r2SCAN+U+rVV10 gives Cr2XeF10 in P-1 (remark: the magnetic order is undecided) a net magnetic moment of 0.15 μB per atom.

PBE predicts that orthorhombic BiLa4O4I in Cmmm, No. 65 has a formation energy of -2.81 eV per atom.

r2SCAN gives hexagonal PbK9 in P63/m, No. 176 a largest atomic moment of 0.06 μB, a magnetisation of 0.01 T, a size of the spin polarisation at Fermi level of 13 % and a lead of parallel spins over the best other order of 72 meV per magnetic atom.

RPBE against the same mixture gives orthorhombic PdCs2Br3Cl in Amm2, No. 38 (compare: mixture) an energy in RPBE above the mixture of its competing phases of -125 meV per atom.

PBE gives orthorhombic CoCuKS3 in Cmcm, No. 63 a density of 3.69 g/cm³, an energy above competing phases of 153 meV/atom, a cohesive energy of 3.55 eV/atom and a states at Fermi level of 0.66 per eV per atom.

r2SCAN+rVV10 predicts that tetragonal CsCl2F in P4/mmm, No. 123 has a density of 3.14 g/cm³, an energy above competing phases of 12 meV/atom and a cohesive energy of 2.69 eV/atom.

r2SCAN+rVV10 gives Sc2BeB2C in Pmm2 a net magnetic moment of 0.00 μB per atom.

r2SCAN gives rhombohedral Fe2Rb2O3Se in R32, No. 155 a formation energy of -1.57 eV per atom.

r2SCAN gives tetragonal PdFe6LiN2 in P4/mmm, No. 123 a formation energy of -0.17 eV per atom.

r2SCAN predicts that cubic cobalt monogermanide has a volume of 12.1 Å³ per atom.

r2SCAN predicts that tetragonal Ta8LaN in I4/mmm, No. 139 has a net magnetic moment of 0.00 μB per atom.

r2SCAN+rVV10 predicts that monoclinic sulfuric acid in C2/c, No. 15 has a calculated band gap of 7.03 eV.

r2SCAN predicts that double perovskite NbLa2LiO6 has a formation energy of -3.32 eV per atom.

PBEsol gives Li2LaPd2 in I4/mmm a rise of pressure for each kelvin at fixed volume and 300 K by PBEsol of 2.65 MPa/K.

r2SCAN+U gives BaNiF4 in Cmc21 a calculated least direct gap of 5.01 eV.

r2SCAN predicts that trigonal TiMnSe2 in P-3m1, No. 164 has a formation energy of -1.07 eV per atom.